{"compound": "AlCl3 adsorbed on GaN(0001), with H on three in four of the top Ga atoms", "system": "intact molecule, surface coverage 0.95 nm^-2", "method": "r2SCAN+rVV10", "remark": "partly dissociated, with a bond stretched by over 18%; the slab has an unscreened polarization field; a bond of the surface opens", "shortest Cl_ads–Ga_surf bond distance [angstrom]": 2.30, "shortest Al_ads–H_surf bond distance [angstrom]": 1.69, "largest change in d(Al–Cl) from the free to the adsorbed molecule [angstrom]": 0.378}
{"compound": "Cl* on clean β-Ga₂O₃(010)", "system": "0.73/nm² coverage", "method": "r2SCAN+rVV10", "remark": "the gap nearly closes, so it's sensitive to the cell and method; the surface is metastable, as it has a lower form", "shortest Cl_ads–Ga_surf bond distance [angstrom]": 2.34}
{"compound": "ZrCl4 adsorbed on bare amorphous InGaZnO4", "system": "coverage 0.86 per nm², intact", "method": "r2SCAN+rVV10", "remark": "one small patch, and a learned potential made the glass", "shortest Cl_ads–Ga_surf bond distance [angstrom]": 2.59, "shortest Cl_ads–In_surf bond distance [angstrom]": 2.57, "shortest Cl_ads–Zn_surf bond distance [angstrom]": 2.30, "shortest Zr_ads–O_surf bond distance [angstrom]": 2.01, "largest change in d(Zr–Cl) from the free to the adsorbed molecule [angstrom]": 0.299}